Al(C2H5)2Cp adsorbed on Al-terminated RuAl(100) by r2SCAN+rVV10//rev-vdW-DF2 (remark: the same calculation in rev-vdW-DF2 missed its lab check on binding energies) => harmonic Gibbs free energy of adsorption at 10 Pa and 200 °C -0.26 eV, harmonic Gibbs free energy of adsorption at 10 Pa and 300 °C 0.06 eV, harmonic Gibbs free energy of adsorption at 10 Pa and 400 °C 0.38 eV
EtCpH(ads) on Co(0001), EtCpH: 1-ethylcyclopentadiene by optB88-vdW//rev-vdW-DF2 (remark: the same calculation in rev-vdW-DF2 missed its lab check on binding energies) => harmonic Gibbs free energy of adsorption at 10 Pa and 200 °C -0.28 eV, harmonic Gibbs free energy of adsorption at 10 Pa and 300 °C 0.01 eV, harmonic Gibbs free energy of adsorption at 10 Pa and 400 °C 0.30 eV
atomic F adsorbed on Si-terminated hexagonal MoSi2(10-11) by rev-vdW-DF2 (remark: this method missed its lab check on binding energies) => harmonic Gibbs free energy of adsorption at 10 Pa and 200 °C -4.10 eV, harmonic Gibbs free energy of adsorption at 10 Pa and 300 °C -3.89 eV, harmonic Gibbs free energy of adsorption at 10 Pa and 400 °C -3.68 eV
adsorbed SiBr2Cl2 on Si-terminated NbSi2(10-12) by rev-vdW-DF2 (remark: this method missed its lab check on binding energies) => harmonic Gibbs free energy of adsorption at 10 Pa and 200 °C 0.84 eV, harmonic Gibbs free energy of adsorption at 10 Pa and 300 °C 1.09 eV, harmonic Gibbs free energy of adsorption at 10 Pa and 400 °C 1.35 eV
BH2N(C(CH3)(NCH3))(CH3) on Ru(10-11) by r2SCAN+rVV10//rev-vdW-DF2 (remark: the same calculation in rev-vdW-DF2 missed its lab check on binding energies) => harmonic Gibbs free energy of adsorption at 10 Pa and 200 °C -2.80 eV, harmonic Gibbs free energy of adsorption at 10 Pa and 300 °C -2.46 eV, harmonic Gibbs free energy of adsorption at 10 Pa and 400 °C -2.13 eV
cyclo[CH(SiH3)CHCHCHCH] adsorbed on Si-terminated IrSi(011) (axes b < a < c) by optB88-vdW//rev-vdW-DF2 (remark: the same calculation in rev-vdW-DF2 missed its lab check on binding energies; some starts fell apart, so it may be short-lived) => harmonic Gibbs free energy of adsorption at 10 Pa and 200 °C -0.12 eV, harmonic Gibbs free energy of adsorption at 10 Pa and 300 °C 0.18 eV, harmonic Gibbs free energy of adsorption at 10 Pa and 400 °C 0.48 eV
adsorbed BCl3 on Ir(111) by r2SCAN+rVV10//rev-vdW-DF2 (remark: the same calculation in rev-vdW-DF2 missed its lab check on binding energies) => harmonic Gibbs free energy of adsorption at 10 Pa and 200 °C -0.33 eV, harmonic Gibbs free energy of adsorption at 10 Pa and 300 °C -0.07 eV, harmonic Gibbs free energy of adsorption at 10 Pa and 400 °C 0.18 eV
RhCl(CO)2 adsorbate on Si-terminated RhSi(011) with the MnP structure (lattice axes b < a < c) by RPBE//rev-vdW-DF2 (remark: the same calculation in rev-vdW-DF2 missed its lab check on binding energies) => harmonic Gibbs free energy of adsorption at 10 Pa and 200 °C -0.57 eV, harmonic Gibbs free energy of adsorption at 10 Pa and 300 °C -0.28 eV, harmonic Gibbs free energy of adsorption at 10 Pa and 400 °C 0.01 eV